DFT results

formula	case	method	remark	initial-state oxygen 1s core-electron binding energy minus its mean value in the film without defects [eV]	change in the atom's initial-state O 1s binding energy on introducing the defect [eV]
low-density amorphous structure of InGaZnO4 at 5.53 grams per cubic centimetre	O atom (of a hydroxyl; neighbours Ga at 1.87 Å (which has 3 O), In at 2.18 Å (5 O); H at 0.984 Å; 0.98 Å from the defect) at an O vacancy holding two H (charge +2; as one H on metal and a hydroxyl; the missing O was bonded to 3 In and 1 Ga; nearest metals Ga at 1.9 Å, In at 2.3 Å, In at 2.4 Å, In at 2.6 Å and In at 3.5 Å)	r2SCAN	not checked against measurements; a learned potential made the glass; includes a lasting rearrangement of the glass; without the cell's charged background, about 0.2 eV higher per unit of positive charge; with the core hole its sign may differ	0.74	1.27